Computed values

We ran r²SCAN on cubic double perovskite TaScBa2O6 and found that its κ_L along the highest-κ direction at 300 K (r2SCAN, BTE) is 7.54 W m-1 K-1.
When scandium gallium sulfide (Sc4GaS3) [R-3m] is calculated with r²SCAN, the bulk modulus B is 96 GPa.
When glaserite-type Rb1.5Na0.5RuO4 is calculated with HSE (remark: without spin-orbit coupling), the HSE06 hole complexity factor is 0.6, the m_h* in the lightest direction (HSE06) is 17.93 m0, the largest eigenvalue of the HSE06 hole effective mass tensor is 37.11 m0, the minimum vertical separation between the two highest valence bands near the VBM (HSE06) is 0.01 eV, the assured valence-band Fermi surface complexity factor N_v*K* from HSE06 is 0.6 and the assured HSE06 hole DOS effective mass is 10.16 m0.
We ran Boltzmann equation in the hybrid HSE06 on gadolinium hafnium oxide (Gd2HfO5) [Cmcm] and found that its relative coherence contribution to the lattice thermal conductivity at 300 K (BTE, HSE06) is 3.48 % and its mean fractional phonon linewidth ⟨Γ/ω⟩ at T = 300 K from HSE06 is 1.8 %.
When ordered AgInSe0.5S1.5 [C2] is calculated with HSE, the calculated electronic band gap is 1.38 eV.
When CaSb2Te4 [R-3m] is calculated with r2SCAN+rVV10, the bulk modulus B is 32 GPa.
When Y5AuTe4 [I4/m] (temperature: 300, mass of: Au, mass: 127.6) is calculated with Boltzmann equation in r2SCAN+rVV10, with Au's mass set to 127.6 (remark: without scattering by electrons; metallic, and in good metals electrons carry most of the heat; the lattice part leaves out scattering by electrons, so may be too high), the r2SCAN Boltzmann-transport lattice thermal conductivity κ_lat at 300 K, averaged over x, y and z, with the mass of one element artificially changed is 11.03 W m-1 K-1, the largest principal value of the r2SCAN BTE lattice thermal conductivity tensor at 300 K with the mass of one element artificially altered is 15.13 W m-1 K-1, the lowest directional κ_L at 300 K (r2SCAN, phonon BTE, mass of one element altered) is 8.99 W m-1 K-1, the κ_lat anisotropy ratio (max/min) at 300 K from the r2SCAN phonon BTE with mass substitution on a single element is 1.68, the κ_lat (avg., isotopically pure, 300 K, r2SCAN-BTE, mass of one element modified) is 11.23 W m-1 K-1 and the κ_ph,a (300 K, r2SCAN BTE, modified mass for one atomic species) is 8.99 W m-1 K-1.
When the Ag-Zn-Sn compound Ag6ZnSn [Amm2] is calculated with phonons alone in r2SCAN, at 300 K, the 300 K mean free path of conduction electrons is 13.4 nm.
When strontium lanthanum telluride (SrLa2Te4) [I-42d] is calculated with r²SCAN, the aa component of the lattice thermal conductivity tensor at 300 K (BTE with r2SCAN force constants) is 1.02 W m-1 K-1, the r2SCAN lattice thermal conductivity κ_L in the b direction at 300 K from the phonon Boltzmann equation is 1.02 W m-1 K-1, the c-axis lattice thermal conductivity at 300 K from the Boltzmann transport equation with r2SCAN is 1.05 W m-1 K-1, the phonon mean free path at 50% cumulative lattice thermal conductivity at 300 K (BTE, r2SCAN) is 8.2 nm, the Tr(κ_L)/3 of the isotopically pure material at 300 K (BTE, r2SCAN functional) is 1.04 W m-1 K-1 and the r2SCAN four-phonon scattering fraction for heat-carrying modes at 300 K is 9.54 %.
We ran G₀W₀@r2SCAN on LaSr2SbO6 [P21/c] and found that its calculated direct–fundamental quasiparticle gap difference (G₀W₀, electron–hole interaction neglected) is 0.18 eV.
When Rh6ScSiP3 [P-6] is calculated with r²SCAN, the ρ_ph(300 K) along the most conductive axis is 116.80 μΩ cm.
When Heusler AlMnRh2 is calculated with r2SCAN, with independent particles, the k (film, λ = 193 nm) is 1.68, the film refractive index at 193 nm is 1.32 and the thickness for OD 3 at 193 nm is 66 nm.
We ran r2SCAN+rVV10 on Mo3Te3Se [R-3] and found that its net magnetic moment μ is 0.00 μ_B/atom.
When the Nb-Ni-Bi compound Nb4NiBi2 [I4/mcm] is calculated with r²SCAN, the E_f is -0.08 eV/atom.
When SrCu(AsO4)F [P212121] is calculated with r2SCAN+U, the density is 4.99 g/cc and the energy relative to competing phases is 25 meV/atom.
We ran TASK on scandium gallium oxide (Sc3GaO6) [R-3] and found that its calculated electronic band gap is 5.73 eV.